F-passivated 2×1 Si(100) surface with each dimer atom capped by a single F, one impact of a neutral 25 eV Ar atom, incident along the normal, aimed at a point 0.1 Å from the middle of the widest gap between the top atoms, on a line that passes 1.89 Å from Si 1.2 Å below the top and 0.15 Å from Si 2.5 Å below the top, slab at 0 K, depths below the host's highest atom, negative above it by r2SCAN molecular dynamics (remark: one trajectory, not a mean) → projectile's kinetic energy 1.2 fs into the simulation 25.03 eV, projectile's kinetic energy 7.1 fs into the simulation 25.02 eV, projectile's kinetic energy 13 fs into the simulation 24.95 eV, projectile's kinetic energy 18.9 fs into the simulation 24.86 eV, projectile's kinetic energy 24.9 fs into the simulation 24.36 eV, projectile's kinetic energy 31 fs into the simulation 22.14 eV
bare NiAl (110) substrate, O atom (bonded to C; one of 4 alike) of intact adsorbed Mo(CO)6, coverage 1.08 per nm² by RPBE ΔSCF on r2SCAN+rVV10 geometries (remark: not checked against measurements; at best metastable, as a reacted form is lower) → chemical shift ΔE_b of the O 1s photoelectron line against C-bonded O in Mo hexacarbonyl vapour, on adding the substrate's work function before adsorption -2.29 eV
gas-phase reaction AlH2(acac) → AlH(CH3C(O)CHC(CH2)O) + H2, acac: acetylacetonate by rev-vdW-DF2//PBE0-D3(BJ) (remark: the same calculation in ωB97M-V missed its lab check on main-group barriers) → ΔH‡ at 298 K for one step 171.8 kJ mol⁻¹
the reaction SiH3Cl* → SiH3* + Cl* on Si-terminated tetragonal MoSi2(112) precovered with 12.1 O per nm², 1.24 nm² cell by optB88-vdW//rev-vdW-DF2 (remark: the same calculation in rev-vdW-DF2 missed its lab check on clean surfaces' barriers; the layer has a lower arrangement that the search missed; the surface itself rearranges; may include a further rebuilding of the surface) → apparent activation energy relative to the gas-phase reactant 0.59 eV